DFT results

formula & symmetry & system & method & remark & result \\
\hline
(110)-oriented SrTiO₃/CaZrO₃ perovskite superlattice & - & 1 and 1 cation planes in turn, stress-free, space group Ccc2, pseudocubic axes a ≤ b & r2SCAN+rVV10 & not checked against measurements & a-axis length 3.931 Å; b 3.931 Å; cell length c 4.056 Å; unit-cell volume per formula unit (V/Z) 62.69 Å³; average bond angle at anions shared by neighboring octahedra 153.3 deg; max. cell-angle deviation from 90° 0.1 deg \\
amorphous SiO2 with 4.1 OH per nm² & - & reaction O-H* + Hf(MeCp)2Me(OMe) → O-Hf(MeCp)2Me* + MeOH (Hf(MeCp)2Me(OMe) = methoxo(methyl)bis(methylcyclopentadienyl)hafnium), 1.45 nm² cell, gas at 10 Pa & transition-state theory on optB88-vdW//r2SCAN+rVV10 & r2SCAN+rVV10 missed its lab check on sticking probabilities; one patch of a glass that a learned potential made; the reference surface relaxed to a lower form; the slab has a lower form & decadic logarithm of the rate coefficient in s⁻¹ for reaction out of the adsorbed state at 250 °C 4.4 \\
Si-site Al at the (110) twin boundary in NiSi (MnP structure type) & - & lowest-energy site, one solute atom per 0.68 nm² & DFT-r2SCAN & - & d_min(Al-Ni) at the Al solute 2.39 Å; d_min(Al-Si) at the Al solute 2.52 Å; net Bader charge of the Al solute 2.01 e; Voronoi volume of the Al solute 12.4 Å³ \\
fcc Cu(111) / 7 atomic planes of Ta-terminated WC-type TaN(0001) / fcc Cu(111) junction & - & bottom-up layer order, 4:3:4 surface meshes in the common cell, largest strain 0.4%, in-plane misorientation of close-packed rows 30° between layers 1 and 2 and 30° between layers 2 and 3, twinned electrodes & DFT-r2SCAN & an idealized interface & interlayer spacing between the lower Cu and the TaN 2.30 Å; shortest interfacial Cu-N distance, bottom Cu to TaN 3.83 Å; shortest interfacial Cu-Ta distance, bottom Cu to TaN 2.54 Å \\
a-Al₂O₃ with an OH site density of 7.2 sites/nm² & - & reaction Mo(CO)6 → Mo(CO)5* + CO at a full inhibitor layer of butylamine (bound by BuNH2 + OH* → C4H10N* + H2O; 3.6 per nm²), lateral cell area 1.11 nm², under 10 Pa of gas & transition-state theory on ωB97M-V//r2SCAN+rVV10 & not checked against measurements; an unconfirmed saddle; one patch of a glass that a learned potential made; the slab has a lower form; with estimated vibrations & Arrhenius activation energy of the reaction from the adsorbed state at 250 °C 1.32 eV; decadic logarithm of the rate coefficient in s⁻¹ for reaction out of the adsorbed state at 250 °C -1.5; decadic logarithm of the reverse reaction rate constant, k in s⁻¹, at 250 °C 11.0; log10 of the reaction probability per impingement at T = 250 °C -12.9 \\
V_O in a-Ga-Zn-O (Ga:Zn = 5:1) & - & - & DFT-r2SCAN & a learned potential made the glass; not checked against measurements; the RPA puts such levels lower in energy & site-to-site standard deviation of the +2/0 thermodynamic transition level 0.29 eV; standard deviation over sites of the transition level ε(+2/0), including any exothermic hop at each charge 0.30 eV; σ of the (+2/0) transition level over sites, same site for both charge states 0.29 eV \\
AlMe3 adsorbed on hydroxylated rutile SnO2(110), with 4.7 terminal OH and 4.7 bridging OH per nm² & - & undissociated, 0.78 molecules/nm² & RPBE-D3//r2SCAN+rVV10 & not checked against measurements; depends on the slab's thickness; counts from the monomer, though the vapour can be largely dimers; at best metastable, as a reacted form is lower in r2SCAN+rVV10 & adsorbate binding energy E_b (more negative = stronger binding) -0.99 eV \\
tetragonal vanadium trialuminide (Al₃V) & No. 139 & Cᵢ defect, D0_22 structure & PBEsol + defect scattering theory & not checked against measurements; only the initial slope, as a whole at.% may add far less; may not be converged with the cell's size & orientationally averaged specific residual resistivity (dilute limit) 76.8 μΩ cm per at.% \\
vapor-phase conversion of IrCl(CO)₃ and Zn(C₂H₅)₂ into Ir(C₂H₅)(CO)₃ and Zn(C₂H₅)Cl by exchange of ligands & - & - & transition-state theory with Eckart tunneling on PW6B95-D3(BJ)//ωB97X-D3(BJ) & not checked against measurements; overstated, as the saddle lies below the reactants & log10(k_∞/cm³ molecule⁻¹ s⁻¹) at 100 °C -14.3; log10(k_∞/cm³ molecule⁻¹ s⁻¹) at 200 °C -14.7; log10(k_∞/cm³ molecule⁻¹ s⁻¹) at 300 °C -14.9; log10(k_∞/cm³ molecule⁻¹ s⁻¹) at 400 °C -15.1 \\
Σ59 (553)[1-10] symmetric tilt grain boundary in rock-salt MgO & - & - & DFT-HSE06 & not checked against measurements & GBE (grain boundary energy) 2.344 J/m^2 \\
polar orthorhombic (Pca21) HfO2 with Ce on 6.25% of the cation sites & - & (001) film at -3% biaxial strain, one quasi-random Hf30Ce2O64 cell & DFT-r2SCAN & not checked against measurements & mean strain-clamped static permittivity, electronic plus ionic 20.7; out-of-plane static dielectric constant at fixed strain 22.4; average ion-clamped dielectric constant ε_∞ 4.88; static dielectric constant along the long a axis at fixed strain 18.3; ε_22^S (static) 21.4; static dielectric tensor component ε_33 at fixed strain, with 3 along the polar axis c 22.4 \\
isolated neutral C–Ba atom pair & - & lowest-energy electronic state found & scalar-relativistic r2SCAN & - & relative energy E_rel of the second-lowest vs. the lowest electronic configuration found at 0.15 Å 0.15 eV; relative energy E_rel of the second-lowest vs. the lowest electronic configuration found at 0.2 Å 0.14 eV; relative energy E_rel of the second-lowest vs. the lowest electronic configuration found at 0.25 Å 0.15 eV; relative energy E_rel of the second-lowest vs. the lowest electronic configuration found at 0.5 Å 0.68 eV; relative energy E_rel of the second-lowest vs. the lowest electronic configuration found at 0.7 Å 0.81 eV; relative energy E_rel of the second-lowest vs. the lowest electronic configuration found at 1.6 Å 0.98 eV \\